First-principles data

hydroxylated α-cristobalite SiO₂(101) (single silanols, 4.9 OH/nm²), band of the bend of CH bonded to two C and Hf (mixed with the C-C stretch of CH bonded to two C and Hf; the 4th highest in wavenumber of 6 such; 4 modes per cell) at the reacting site after the step O-H* + HfCp2Cl2 → O-Hf(C5H5)2Cl* + HCl, 1.6 nm² cell by GGA-PBEsol (remark: not checked against measurements; the product may have lower forms; rough, from few k-points) => infrared intensity (per cell, summed over both in-plane directions) 50 km/mol
bare Si(100), with buckled dimers (p(2×2)), band of the rock of CH3 bonded to N (the highest in wavenumber of 3 such; 3 modes per cell) at the reacting site after the step HfCp(NMe2)3 → Hf(C5H5)(NMe2)2* + NMe2*, 1.2 nm² cell by GGA-PBEsol (remark: not checked against measurements; the product may have lower forms) => infrared intensity (per cell, field normal to the surface) 9.1 km/mol